{"compound": "gas-phase reaction Si(OCH3)3(CH2CH2CH3) + Si(O)(OSiH3)3 → Si(OCH3)3(CH2CHCH3) + Si(OH)(OSiH3)3", "system": "second reactant: a molecular model of a non-bridging oxygen, which is an Si-O radical; surface modeled: silica", "method": "PBE0-D3(BJ)//ωB97X-D3(BJ)", "remark": "not checked against measurements", "reaction enthalpy at 298 K [kJ/mol]": -111.4}
{"compound": "(C_Se–V_Se) pair, both in one Se plane, in free-standing trigonal-prismatic (2H) monolayer WSe2", "method": "r2SCAN+rVV10 + SOC", "remark": "such values missed their lab check", "transition level above valence band (0/-1) [eV]": 0.74, "transition level below conduction band (0/-1) [eV]": 0.67, "transition level relative to the vacuum level (0/-1) [eV]": -4.35, "transition level above valence band (-1/-2) [eV]": 1.70, "transition level below conduction band (-1/-2) [eV]": -0.28, "transition level relative to the vacuum level (-1/-2) [eV]": -3.39}
{"compound": "Cl substituting for Si at the Σ9 (221)[1-10] symmetric tilt grain boundary in fluorite CoSi2", "system": "with 2.36 solute atoms per square nanometre", "method": "r2SCAN + Landauer transport", "remark": "this method missed its lab check on pure metals' clean boundaries; may not be converged", "specific resistance added to the clean boundary's [fΩ m²]": -0.13, "specific resistance [fΩ m²]": 1.86, "mean electron reflection probability [%]": 60.1, "Landauer conductance per area [×10¹⁵ S/m²]": 0.3239}
{"compound": "amorphous InGaZnO4", "system": "O atom (neighbours Zn at 2.06 Å (which has 4 O), In at 2.08 Å (5 O), In at 2.16 Å (6 O), In at 2.41 Å (6 O)), defect-free, quenched sample 1, 1 eV broadening, energy scale calibrated to ZnO's measured peak", "method": "r2SCAN with a full core hole", "remark": "such values missed their lab check; a learned potential made the glass", "onset of the O K-edge absorption (where the cross-section reaches 0.25 Mb) [eV]": 531.49, "centroid of the O K-edge absorption (over 528 to 548 eV) [eV]": 538.16, "peak energy of the O K-edge absorption (1st of 2 peaks) [eV]": 533.3, "peak energy of the O K-edge absorption (2nd of 2 peaks) [eV]": 538.6}
{"compound": "NH2/NH-terminated amorphous Si3N4 (4.3 NH2/nm², 4.3 NH/nm²)", "system": "bis(tert-butylimido)bis(dimethylamido)molybdenum adsorbed on a full inhibitor layer of acetic acid (bound by AcOH + NH2* → C2H3O2* + NH3; 4.3 per nm²), supercell area of 1.16 nm²", "method": "HSE06-D3(BJ)//r2SCAN+rVV10", "remark": "not checked against measurements; crowded by its periodic images; one patch of a glass that a learned potential made; the slab has a lower form", "molecular adsorption energy (negative if bound) [eV]": -0.98}
{"compound": "the aqueous cleavage of the Si-O bond of SiF3-OSi(OH)3 (a cluster model of SiO2) by water (helped by H2PO4⁻)", "system": "3 further explicit waters, etchant at 1 mol/L, a second alternative to the lowest path found, associative path", "method": "ωB97M-V/C-PCM//B3LYP-D4", "remark": "this method missed its lab check; the vibrations don't confirm a saddle", "Gibbs energy barrier at 25 °C (largest rise from the reactants or any minimum reached first) [kJ/mol]": 60.3}
{"compound": "germanium", "system": "interstitial Ru (Ru_i), lowest-energy structure on the migration pathway", "method": "DD-r2SCAN", "remark": "the same calculation in r2SCAN missed its lab check", "relaxation volume (charge 0) [Å³]": 8.4}
{"compound": "Pt(111)/w-Al0.67Sc0.33N(0001)/Pt(111) capacitor in short circuit", "system": "8 cation planes thick, ordered alloy with zigzag chains of the rarer cation, fcc Pt strained to fit the film, abrupt single-domain model, with 1/3 H added for each outermost cation at its top interface", "method": "RPBE on r2SCAN+rVV10 geometries", "remark": "not checked against measurements", "difference between the polarities in the two interfaces' mean electron barrier (polarized up minus down) [eV]": -0.08, "energy difference between the polarities (polarized up minus down) [J/m²]": 0.28}
{"compound": "single Zn adatom on bare α-quartz SiO2(0001), closed by siloxane bridges", "method": "PBEsol", "remark": "the same calculation in r2SCAN+rVV10 missed its lab check on metal adatoms", "adsorption energy from the free atom (negative if bound) [eV]": -0.020}
{"compound": "HfO2(-111) (monoclinic, clean surface)", "system": "Cl atom (in Cl4Si2; bonded to Si, and to Hf of the surface; one of 2 alike) of reacted Si2Cl6 (split into Cl4Si2 (on Hf and O) and 2 × Cl (on Hf)), 0.76 nm⁻² coverage", "method": "HSE06 ΔSCF on r2SCAN+rVV10 geometries", "remark": "not checked against measurements; other products may be lower", "core-level Cl 2p3/2 binding-energy shift (relative to Cl bonded to Si in gaseous Si2Cl6) [eV]": -0.66}
{"compound": "the gas-phase ion-pair formation e⁻ + BH(AsH3) → B(AsH3)⁺ + H⁻ + e⁻", "method": "CCSD(T)//ωB97X-D3(BJ)", "remark": "not checked against measurements; a ground state's spin is unsure; a species has a lower, rearranged form; the neutral has a lower form", "thermochemical threshold energy at 0 K [eV]": 9.43}
{"compound": "clean (110) surface of tungsten", "system": "inhibitor layer of tris(dimethylamino)(methyl)silane (bound by SiMe(NMe2)3 → SiC5H15N2* + C2H6N*), in-plane cell area 1.48 nm², areal density of 0.7 molecules/nm²", "method": "r2SCAN+rVV10", "mean length of the Si-W bonds to the surface [Å]": 2.52, "mean length of the N-W bonds to the surface [Å]": 2.30, "mean Bader charge of a molecule's largest adsorbed fragment [e]": -0.35, "change in the cell's dipole moment from the uninhibited surface (positive if its positive end points outward) [e Å]": 1.21}